ZnSnF6 [R-3], (10-10) surface, 6.0 Å film | DFT (PBEsol) | average nearest-neighbour interatomic distance: 1.919 Å | height difference between the highest and lowest nuclei in the film: 6.567 Å | shortest nearest-neighbor distance: 1.758 Å
SrRhO6I [P312], neutral Rh interstitial, 27-atom cell | DFT (PBEsol) | cell spin magnetic moment: 1 μ_B | largest single-site spin moment (m_max): 0.084 μ_B
In [I4/mmm], Ni substituting for In, 1 in 32 | TM (remark: doubtful: it includes the strain energy of another functional's geometry) | substitution energy E_sub: 0.8 eV
UBN [Cmcm], (100) surface, 5.3 Å film | PBEsol+SOC | electronic DOS in a window of about ±0.2 eV centered on the Fermi energy: 1.938 states/eV per atom
Al4Ga3MgSr2 [C222, No. 21], point defect Li(Ga) (5-fold site), site fraction 1/9 | r2SCAN meta-GGA | electronic DOS in a window of about ±0.4 eV centered on the Fermi energy: 0.263 states/eV per atom
IrLi8O6 [R-3, No. 148], point defect Pb(Li) (4-fold site), 12.5% Pb-doped | HSE06 hybrid DFT | cell spin magnetic moment: 0.000 μ_B | largest single-site spin moment (m_max): 0.000 μ_B
Rh4Ni [Immm], (001) surface, 19.7 Å film | r2SCAN meta-GGA | vacuum work function: 4.7 eV
Co3Fe5Pd2 [P4/mmm, No. 123] | PET-OMat-S (machine-learned potential) | ΔE_f: 0.0 eV/atom
Na2O3Ti(0 0 1) slab [C2/c, No. 15], slab thickness = 7.5 Å | SevenNet-0+D3(BJ) (machine-learned potential) | surface energy: 1.2 J m-2
Al5CuIrNi3 [P4mm, No. 99] | DFT (PBEsol) | electronic DOS in a window of about ±0.4 eV centered on the Fermi energy: 0.332 states/eV per atom
AgGaP2S6 [C2, No. 5] | N12-SX | computed direct gap E_g,dir: 2.429 eV | harmonic average of the effective mass of holes over crystal directions: 0.887 m_e
Mg3O14P2Pb3Te [P321, No. 150], point defect As(P), site fraction 1/4 | HSE06 hybrid DFT | computed largest energy gap near the Fermi level: 4.727 eV | computed HOMO-LUMO gap: 4.727 eV; vs measured: undoped Mg3O14P2Pb3Te (trigonal, P321): band gap 4.96 eV
Fe5PtPdNi3 [P4mm] | PET-OMat-S (machine-learned potential) | elastic stiffness c44: 119.8 GPa | ν_VRH: 0.230 | longitudinal sound speed in the polycrystalline material: 5.044 km/s | transverse acoustic velocity v_T in polycrystalline form: 2.989 km/s | Debye temperature Θ_D from the average sound velocity: 428.0 K
Pt3RhV2(1 1 0) slab [Pmm2, No. 25], slab thickness = 6.6 Å | HSE06 hybrid DFT (remark: doubtful: it includes the strain energy of another functional's geometry) | surface energy: 2.2 J m-2
Sc4GeN3 [P63/mmc], Pb substituting for Ge, 1 in 6 | r2SCAN meta-GGA | cell parameter a: 3.219 Å | lattice parameter c: 24.05 Å | doped-site bond distance d_avg, averaged over the 12 nearest neighbours: 3.099 Å | relative variation of the volume per atom: 1.261 %
AuSb(11-20) slab [R-3m, No. 166], slab thickness = 6.1 Å | rev-vdW-DF2 | electronic DOS in a window of about ±0.2 eV centered on the Fermi energy: 0.607 states/eV per atom